Computed values

Q: What does HSE06 on r²SCAN geometries give for an In atom (bonded to 4 O; to 5 O without the defect; 2.62 Å from the defect) at an O vacancy holding one H (charge -1; as H on metal; the missing O was bonded to 3 In; nearest metals In at 2.0 Å, In at 2.6 Å, In at 2.9 Å, Zn at 3.1 Å and In at 3.6 Å) in underdense amorphous InGaZnO4 of density 4.75 g/cm³ (remark: such values missed their lab check, which had only other elements; a learned potential made the glass; metals trap two of the electrons, and in HSE06 such forms are almost never as stable as charge +1)?
A: The QCC C_Q for In-115 is 531 MHz.